First-principles data

1. 4H-SiC (P63mc), As on Si's site next to vanadium (V, which isn't a vacancy) on Si's site, 4H polytype, charge +1, spin 1/2, on the hexagonal site of Si and the quasi-cubic site of Si, about Cs symmetry, nucleus: C with 2 Si at 1.90 Å, 1 As at 1.91 Å and 1 V at 2.02 Å, 2.02 Å from the atom with the most spin: HSE06 smallest-magnitude principal value of the ¹³C hyperfine tensor -19.8 MHz, A(¹³C) principal value (second largest in magnitude) -21.4 MHz, principal ¹³C hyperfine coupling constant of largest magnitude -22.3 MHz, core spin-polarisation contribution to the ¹³C Fermi contact term 3.55 MHz
2. sapphire (Al2O3), F–C defect pair (F_{O}–C_{O}), charge 0, spin 1/2, about C1 symmetry, nucleus: C with 4 Al at 1.90 to 1.97 Å, part of the defect and with the most spin: HSE06 smallest-magnitude principal value of the ¹³C hyperfine tensor -31.6 MHz, A(¹³C) principal value (second largest in magnitude) -32.3 MHz, principal ¹³C hyperfine coupling constant of largest magnitude 163 MHz, core spin-polarisation contribution to the ¹³C Fermi contact term -72.1 MHz
3. cubic diamond (C), substitutional Y atom (Y_{C}), charge 0, spin 1/2, about Cs symmetry, nucleus: C with 4 C at 1.50 to 1.59 Å and 1 Y at 2.39 Å, 1.5 Å from the atom with the most spin, mean of 2 alike: HSE06 smallest-magnitude principal value of the ¹³C hyperfine tensor -10.9 MHz, A(¹³C) principal value (second largest in magnitude) -13.5 MHz, principal ¹³C hyperfine coupling constant of largest magnitude -14.9 MHz, core spin-polarisation contribution to the ¹³C Fermi contact term 1.30 MHz